{"compound": "Ge7C", "space_group": "Pm", "system": "Ga_Ge (site 3 of 7), 1/28 substitution", "method": "HSE06 hybrid DFT", "density of states N(E) averaged over approximately EF ± 0.4 eV [states/eV per atom]": 0.089}
{"compound": "Nb3Mo3CoAl", "space_group": "R3", "system": "v_Co⁰, supercell of 32 atoms", "method": "DFT (PBEsol)", "density of states N(E) averaged over approximately EF ± 0.4 eV [states/eV per atom]": 1.016, "spin polarisation in the vicinity of the Fermi level [%]": 1.31, "net magnetic moment of the simulation cell (spin only) [μB]": 2.942, "maximum local spin moment [μB]": 0.652}
{"compound": "titanium trisulphide (TiS3)", "space_group": "P2_1/m", "system": "Fe_Ti, 1/8 substitution", "method": "r²SCAN+rVV10", "substitution energy [eV]": 4.83}
{"compound": "VIr3", "space_group": "P6_3/mmc", "method": "HSE12s", "theoretical VBM–CBM gap [eV]": 0.00}